Relaxed structures from a DFT study of O on As's site at the As core of the 30° Shockley partial in AlAs (F-43m)

They can include metastable forms and reference structures, such as a clean host or a free molecule. Learned potentials proposed many of the starting structures, and made any amorphous part.

The defect in the dipole's cell (Al288As287O, charge -1), relaxed in r2SCAN:
576
Lattice="21.4726 -19.6914 0.9582 20.3661 19.6914 -0.876 0 0 16.0645" pbc="T T T"
As 12.506 9.397 -0.385
Al 14.839 10.218 -0.258
Al 28.774 10.258 -0.3
As 17.212 6.136 -0.215
As 24.193 6.138 -0.176
Al 19.536 6.948 -0.177
Al 26.503 6.959 -0.227
As 19.504 9.405 -0.185
As 26.468 9.417 -0.225
Al 21.825 10.219 -0.176
As 14.867 12.685 -0.228
Al 24.131 13.493 -0.157
Al 24.267 3.681 -0.123
As 21.818 12.676 -0.134
Al 17.198 13.505 -0.148
As 24.154 15.947 -0.073
As 17.261 15.966 -0.056
Al 19.592 16.801 -0.027
Al 26.911 -2.865 0.216
Al 13.512 -2.667 0.183
As 31.693 -3.599 0.368
Al 31.67 -6.087 0.47
Al 10.569 -5.941 0.509
O 10.202 -4.098 0.528
As 8.366 -6.989 0.619
Al 6.09 -2.923 0.756
Al 34.048 -2.815 0.83
As 6.199 -0.466 0.99
Al 3.95 0.414 1.008
As 41.228 -0.426 1.082
Al 38.946 0.416 1.14
As 34.214 -0.368 1.233
As 4.246 2.865 1.222
Al 6.633 3.595 1.305
As 6.667 6.081 1.383
Al 34.54 3.769 1.487
As 34.576 6.224 1.529
Al 9.004 6.899 1.539
As 11.432 2.757 1.643
As 32.235 3.033 1.64
Al 11.342 10.251 1.6
As 13.699 6.114 1.696
Al 29.954 7.024 1.663
As 29.932 9.47 1.687
As 9.673 -0.812 1.76
Al 13.75 3.648 1.768
Al 27.726 3.69 1.829
As 20.707 6.131 1.837
As 27.664 6.151 1.774
Al 16.028 6.941 1.782
Al 23.023 6.945 1.832
As 16.013 9.404 1.763
As 22.985 9.4 1.827
Al 18.34 10.223 1.822
Al 25.298 10.213 1.793
As 25.27 12.661 1.836
As 30.084 -0.427 1.917
As 18.465 2.861 1.874
As 25.424 2.861 1.892
Al 20.781 3.676 1.892
As 18.352 12.684 1.862
Al 20.674 13.505 1.885
As 16.337 -0.414 2.027
As 23.264 -0.422 2.037
Al 11.814 0.329 1.988
Al 18.635 0.41 2.014
Al 25.569 0.404 2.002
As 20.722 15.963 1.974
Al 23.04 16.799 1.958
Al 9.621 -3.265 2.138
As 18.746 -16.811 2.216
Al 21.065 -15.986 2.18
Al 21.145 -6.151 2.246
As 21.088 -3.693 2.176
Al 16.462 -2.865 2.172
Al 23.406 -2.877 2.177
As 21.138 -13.524 2.252
Al 16.524 -12.682 2.315
Al 23.465 -12.712 2.261
As 16.528 -10.226 2.342
As 23.49 -10.249 2.281
Al 18.845 -9.421 2.287
Al 25.823 -9.446 2.328
As 18.825 -6.962 2.267
As 25.814 -6.981 2.292
Al 14.167 -6.183 2.303
As 14.125 -3.717 2.252
As 28.1 -3.694 2.265
Al 30.423 -2.831 2.304
Al 32.213 0.678 2.305
Al 11.864 -9.382 2.418
As 11.828 -6.907 2.399
Al 28.142 -6.155 2.361
As 30.495 -10.304 2.458
As 32.836 -6.956 2.509
Al 7.201 -6.212 2.647
Al 35.178 -6.161 2.729
As 7.277 -3.778 2.685
As 35.237 -3.697 2.821
Al 37.591 -2.883 2.923
As 2.778 -0.43 2.978
Al 7.616 0.231 2.956
Al 0.51 0.42 3.036
As 37.809 -0.427 3.137
Al 35.511 0.381 3.231
As 7.859 2.716 3.294
As 35.657 2.868 3.453
Al 33.413 7.063 3.542
Al 10.204 3.555 3.603
As 10.185 6.05 3.572
As 12.511 9.408 3.632
Al 31.144 3.842 3.68
As 31.099 6.279 3.671
Al 12.507 6.928 3.681
Al 28.768 10.255 3.714
As 14.963 2.859 3.81
As 28.891 2.868 3.826
As 17.216 6.137 3.803
As 24.189 6.134 3.84
Al 19.539 6.95 3.84
Al 26.5 6.96 3.788
As 19.512 9.408 3.831
As 26.465 9.413 3.79
Al 14.843 10.231 3.76
Al 21.833 10.226 3.841
As 14.865 12.699 3.792
As 21.947 2.855 3.913
Al 17.283 3.681 3.865
Al 24.255 3.676 3.892
As 21.833 12.684 3.882
Al 17.199 13.513 3.875
Al 24.148 13.507 3.859
As 24.215 15.961 3.92
As 19.776 -0.416 4.045
As 26.698 -0.422 4.041
Al 15.165 0.411 4.019
Al 22.084 0.4 4.027
Al 28.999 0.388 3.962
As 17.26 15.975 3.975
Al 19.595 16.806 4.002
As 12.891 -0.43 4.066
As 22.215 -16.811 4.178
Al 17.595 -15.99 4.241
Al 24.557 -15.994 4.189
As 17.583 -3.687 4.2
As 24.581 -3.702 4.206
Al 19.901 -2.869 4.163
Al 26.903 -2.871 4.241
As 17.663 -13.523 4.308
As 24.627 -13.532 4.267
Al 19.982 -12.707 4.269
Al 26.975 -12.749 4.333
As 27 -10.272 4.344
As 20 -10.244 4.292
Al 15.353 -9.401 4.35
Al 22.324 -9.433 4.287
As 22.309 -6.972 4.262
As 15.32 -6.944 4.329
Al 24.636 -6.161 4.285
Al 17.642 -6.145 4.264
As 10.689 -3.788 4.315
Al 12.943 -2.873 4.251
As 13.025 -10.164 4.435
Al 29.334 -9.444 4.443
As 29.345 -6.962 4.391
As 31.707 -3.592 4.38
Al 10.723 -6.205 4.482
Al 31.674 -6.085 4.484
As 8.399 -6.997 4.62
Al 6.165 -2.884 4.746
Al 34.083 -2.848 4.835
As 6.23 -0.431 4.896
Al 32.281 0.679 4.894
Al 3.97 0.414 4.964
As 41.22 -0.421 5.129
Al 38.922 0.414 5.187
As 4.259 2.865 5.222
As 34.414 -0.437 5.272
Al 6.647 3.602 5.288
As 6.672 6.088 5.379
Al 34.559 3.783 5.478
As 34.577 6.239 5.527
Al 9.008 6.907 5.549
Al 11.344 10.257 5.617
As 9.455 -0.547 5.707
As 11.442 2.809 5.674
As 32.277 3.012 5.659
As 13.708 6.133 5.714
Al 29.946 7.037 5.698
As 29.929 9.48 5.713
Al 13.753 3.669 5.788
Al 27.716 3.693 5.818
As 27.658 6.155 5.789
Al 16.035 6.952 5.798
Al 23.026 6.95 5.849
As 16.022 9.414 5.777
As 22.993 9.407 5.845
Al 18.35 10.23 5.837
Al 25.307 10.228 5.81
As 25.303 12.681 5.846
As 18.461 2.863 5.895
As 25.415 2.86 5.903
Al 20.778 3.676 5.912
As 20.71 6.133 5.855
As 18.369 12.691 5.876
Al 20.693 13.515 5.9
As 30.279 -0.361 5.96
Al 11.633 0.364 6.033
Al 18.598 0.409 6.038
Al 25.534 0.402 6.026
As 20.768 15.974 5.983
Al 23.1 16.807 5.964
As 16.292 -0.408 6.065
As 23.238 -0.428 6.05
As 18.74 -16.812 6.235
Al 21.064 -15.989 6.198
As 21.07 -3.695 6.183
Al 16.399 -2.86 6.196
Al 23.39 -2.882 6.19
As 21.138 -13.526 6.27
Al 16.524 -12.672 6.326
Al 23.467 -12.713 6.277
As 16.519 -10.216 6.347
As 23.493 -10.249 6.297
Al 18.838 -9.416 6.299
Al 25.827 -9.441 6.338
As 18.81 -6.959 6.274
As 25.823 -6.974 6.305
Al 21.132 -6.152 6.257
As 14.094 -3.682 6.272
As 28.128 -3.674 6.276
Al 30.454 -2.794 6.316
Al 14.155 -6.135 6.351
Al 28.154 -6.142 6.374
Al 9.537 -2.854 6.385
As 30.497 -10.298 6.472
Al 11.873 -9.392 6.486
As 32.835 -6.951 6.527
As 11.848 -6.94 6.515
Al 7.246 -6.186 6.648
As 7.277 -3.75 6.713
Al 35.176 -6.158 6.755
As 35.226 -3.694 6.863
Al 7.556 0.363 6.887
Al 37.578 -2.873 6.95
As 2.878 -0.421 6.997
Al 0.583 0.414 7.052
As 37.756 -0.411 7.19
Al 35.459 0.454 7.313
As 7.817 2.809 7.323
As 35.652 2.92 7.479
Al 10.185 3.586 7.612
As 10.182 6.075 7.594
Al 33.419 7.026 7.564
As 12.514 9.415 7.65
Al 31.119 3.773 7.671
As 31.107 6.224 7.676
Al 12.508 6.936 7.699
Al 28.771 10.278 7.732
As 14.952 2.861 7.83
As 28.855 2.888 7.831
As 17.215 6.138 7.82
Al 26.501 6.963 7.806
As 19.517 9.413 7.848
As 26.471 9.422 7.808
Al 14.848 10.231 7.776
As 14.875 12.695 7.805
Al 29.03 0.436 7.911
As 21.952 2.857 7.931
Al 17.274 3.679 7.885
Al 24.261 3.681 7.909
As 24.191 6.139 7.857
Al 19.539 6.953 7.857
Al 21.839 10.234 7.857
As 21.853 12.694 7.898
Al 17.208 13.514 7.885
Al 24.174 13.52 7.872
As 19.779 -0.418 8.05
As 26.73 -0.415 8.024
Al 22.081 0.401 8.044
As 17.283 15.974 7.978
As 24.243 15.978 7.956
Al 19.622 16.805 8.007
As 12.778 -0.418 8.106
Al 15.082 0.41 8.05
As 22.231 -16.813 8.188
Al 24.571 -15.999 8.194
As 17.579 -3.689 8.202
As 24.588 -3.7 8.211
Al 19.893 -2.873 8.176
Al 26.911 -2.866 8.245
Al 17.602 -15.977 8.261
As 17.662 -13.512 8.323
As 24.634 -13.535 8.28
Al 19.982 -12.703 8.285
Al 26.977 -12.741 8.334
As 19.998 -10.241 8.304
Al 22.324 -9.431 8.3
As 15.33 -6.956 8.346
As 22.307 -6.97 8.271
Al 24.636 -6.16 8.296
Al 17.643 -6.145 8.282
Al 12.917 -2.864 8.29
As 27.001 -10.267 8.353
Al 15.356 -9.41 8.367
As 29.343 -6.96 8.407
As 31.694 -3.598 8.4
As 13.041 -10.211 8.47
Al 29.333 -9.44 8.456
Al 10.673 -6.071 8.525
Al 31.671 -6.085 8.502
As 10.608 -3.607 8.537
As 8.394 -6.969 8.648
Al 6.204 -2.879 8.776
Al 34.047 -2.813 8.862
As 6.403 -0.426 8.93
Al 4.093 0.406 9.002
As 41.261 -0.423 9.124
Al 38.969 0.417 9.178
As 4.261 2.869 9.241
As 34.209 -0.366 9.266
Al 6.615 3.669 9.305
As 6.663 6.137 9.4
Al 34.538 3.779 9.521
As 34.57 6.236 9.566
Al 9.006 6.927 9.569
Al 11.346 10.262 9.635
As 11.406 2.796 9.688
As 32.234 3.036 9.672
As 13.699 6.122 9.733
Al 29.951 7.028 9.694
As 29.931 9.473 9.718
Al 13.731 3.653 9.802
As 27.663 6.151 9.805
Al 16.028 6.946 9.814
As 16.019 9.411 9.795
Al 25.311 10.235 9.825
As 30.083 -0.427 9.948
As 18.462 2.862 9.91
As 25.425 2.86 9.921
Al 20.778 3.678 9.926
Al 27.726 3.69 9.859
As 20.71 6.136 9.871
Al 23.027 6.954 9.865
As 22.996 9.412 9.861
Al 18.347 10.23 9.852
As 18.366 12.693 9.892
As 25.312 12.69 9.87
Al 20.692 13.516 9.911
As 16.31 -0.416 10.047
Al 18.608 0.407 10.036
Al 25.569 0.403 10.028
As 20.769 15.976 10.005
Al 23.103 16.809 9.989
As 23.265 -0.425 10.055
Al 11.612 0.358 10.143
As 18.756 -16.81 10.246
Al 21.078 -15.99 10.209
As 21.088 -3.695 10.185
Al 16.409 -2.867 10.201
Al 23.405 -2.88 10.199
As 21.144 -13.527 10.281
Al 16.52 -12.676 10.346
Al 23.472 -12.715 10.29
As 23.492 -10.252 10.311
Al 18.839 -9.42 10.316
As 18.816 -6.963 10.288
As 25.815 -6.983 10.32
Al 21.137 -6.153 10.272
As 14.107 -3.702 10.286
As 28.1 -3.695 10.295
Al 30.422 -2.831 10.335
Al 32.21 0.681 10.337
As 16.52 -10.22 10.367
Al 25.826 -9.448 10.354
Al 28.143 -6.156 10.391
Al 14.162 -6.149 10.36
As 30.498 -10.282 10.491
Al 11.872 -9.393 10.488
As 11.847 -6.94 10.499
As 32.84 -6.947 10.542
Al 7.256 -6.173 10.685
Al 35.182 -6.156 10.761
As 7.3 -3.73 10.775
Al 9.582 -2.834 10.764
As 35.241 -3.693 10.851
Al 37.597 -2.881 10.95
As 2.891 -0.416 10.996
Al 7.517 0.397 11.015
Al 0.587 0.412 11.06
As 37.812 -0.425 11.162
Al 35.512 0.383 11.258
As 7.771 2.851 11.329
As 9.705 -0.489 11.373
As 35.661 2.869 11.481
Al 10.149 3.582 11.621
As 10.173 6.072 11.61
Al 33.413 7.066 11.591
Al 31.143 3.843 11.712
As 31.098 6.28 11.702
Al 12.5 6.928 11.715
As 12.511 9.409 11.667
Al 28.771 10.256 11.744
As 14.957 2.844 11.84
As 17.213 6.135 11.835
Al 26.502 6.962 11.818
As 26.467 9.415 11.822
Al 14.842 10.23 11.792
As 14.867 12.699 11.822
As 21.954 2.858 11.942
As 28.891 2.868 11.857
Al 17.275 3.679 11.898
Al 24.26 3.679 11.921
As 24.192 6.136 11.871
Al 19.537 6.95 11.872
As 19.512 9.409 11.862
Al 21.833 10.228 11.872
As 21.836 12.687 11.911
Al 17.201 13.514 11.901
Al 24.152 13.511 11.884
Al 22.099 0.402 12.046
Al 28.998 0.388 11.992
As 17.264 15.975 11.999
As 24.23 15.968 11.987
Al 19.601 16.807 12.019
As 12.949 -0.454 12.112
As 19.799 -0.416 12.05
As 26.697 -0.422 12.069
Al 15.207 0.4 12.072
As 22.23 -16.814 12.208
Al 24.568 -16 12.216
As 17.627 -3.697 12.186
As 24.582 -3.704 12.232
Al 19.931 -2.869 12.18
Al 17.6 -15.99 12.269
As 17.666 -13.523 12.335
As 24.633 -13.535 12.298
Al 19.986 -12.709 12.297
As 20.002 -10.245 12.318
Al 22.326 -9.434 12.316
As 22.31 -6.973 12.287
Al 17.652 -6.151 12.297
Al 24.638 -6.164 12.315
Al 12.969 -2.888 12.312
Al 26.903 -2.871 12.27
Al 26.974 -12.735 12.367
As 27 -10.262 12.379
Al 15.357 -9.408 12.385
As 15.331 -6.955 12.366
As 29.345 -6.956 12.425
As 31.706 -3.59 12.412
As 13.026 -10.161 12.507
Al 29.334 -9.437 12.479
Al 31.674 -6.082 12.517
Al 10.727 -6.197 12.568
As 8.403 -6.995 12.673
As 10.719 -3.78 12.772
Al 6.189 -2.888 12.809
Al 34.083 -2.847 12.864
Al 32.278 0.679 12.925
As 6.287 -0.432 12.981
Al 4.01 0.41 13.05
As 41.236 -0.419 13.132
Al 38.933 0.414 13.204
As 34.412 -0.436 13.298
As 4.246 2.868 13.27
Al 6.608 3.648 13.344
As 6.66 6.119 13.433
Al 34.562 3.775 13.509
As 34.584 6.228 13.561
Al 9.003 6.913 13.591
As 11.363 2.724 13.68
As 32.277 3.012 13.69
As 13.68 6.083 13.744
Al 29.951 7.037 13.729
As 29.933 9.483 13.745
Al 11.342 10.256 13.651
Al 13.708 3.602 13.806
Al 27.719 3.695 13.849
As 27.662 6.158 13.82
Al 16.013 6.926 13.827
As 16.008 9.393 13.808
Al 25.296 10.207 13.84
Al 11.453 0.245 13.933
As 18.475 2.866 13.921
As 25.419 2.862 13.934
Al 20.789 3.68 13.941
As 20.71 6.134 13.886
Al 23.026 6.945 13.879
As 22.983 9.398 13.876
Al 18.337 10.217 13.867
As 18.355 12.679 13.905
As 25.261 12.653 13.882
Al 20.678 13.505 13.927
As 30.275 -0.361 13.992
As 20.735 15.965 14.013
Al 23.056 16.803 13.996
As 16.399 -0.418 14.075
As 23.244 -0.426 14.079
Al 18.676 0.418 14.059
Al 25.538 0.404 14.056
Al 21.07 -15.991 14.227
As 14.238 -3.735 14.245
As 21.086 -3.694 14.211
Al 16.535 -2.865 14.199
Al 23.403 -2.88 14.22
As 18.746 -16.812 14.264
As 21.141 -13.527 14.299
Al 23.47 -12.714 14.308
As 23.494 -10.249 14.329
Al 18.847 -9.422 14.33
As 18.826 -6.964 14.303
As 25.823 -6.974 14.34
Al 21.145 -6.152 14.287
As 28.125 -3.672 14.31
Al 30.453 -2.794 14.349
Al 16.531 -12.68 14.356
As 16.53 -10.225 14.377
Al 25.828 -9.442 14.377
Al 14.181 -6.186 14.403
Al 28.153 -6.14 14.409
As 30.495 -10.293 14.511
Al 11.868 -9.366 14.556
As 32.834 -6.952 14.559
As 11.836 -6.889 14.622
Al 7.193 -6.235 14.69
Al 35.175 -6.159 14.786
As 7.245 -3.805 14.813
As 35.224 -3.695 14.891
Al 9.61 -3.256 15
Al 37.576 -2.875 14.974
As 2.832 -0.426 15.028
Al 7.372 0.31 15.07
Al 0.55 0.416 15.075
As 37.758 -0.413 15.206
As 9.563 -0.794 15.294
Al 35.46 0.448 15.338
As 7.791 2.76 15.35
As 35.655 2.912 15.509
Al 10.165 3.538 15.641
As 10.173 6.036 15.625
Al 33.423 7.012 15.594
Al 31.119 3.77 15.703
As 31.109 6.222 15.708
Al 12.497 6.913 15.727
As 14.965 2.862 15.849
Al 29.029 0.437 15.946
As 28.854 2.888 15.864
Al 17.288 3.682 15.908
As 12.93 -0.376 15.992
Al 15.233 0.427 16.042
As 21.958 2.859 15.962
As 19.807 -0.417 16.092
As 26.728 -0.413 16.06
Al 22.103 0.404 16.081
As 22.22 -16.813 16.228
Al 24.558 -15.996 16.241
As 17.628 -3.696 16.243
As 24.587 -3.696 16.25
Al 19.935 -2.87 16.215
Al 17.603 -15.981 16.291
As 24.628 -13.533 16.318
Al 19.985 -12.704 16.315
As 20.002 -10.241 16.337
Al 22.326 -9.43 16.333
As 22.311 -6.968 16.306
Al 17.676 -6.154 16.315
Al 24.639 -6.158 16.332
As 17.665 -13.515 16.355
Al 26.973 -12.746 16.395
As 26.999 -10.271 16.399
Al 15.373 -9.433 16.401
As 15.366 -6.979 16.383
As 29.342 -6.961 16.442
As 13.055 -10.226 16.501
Al 29.331 -9.442 16.495
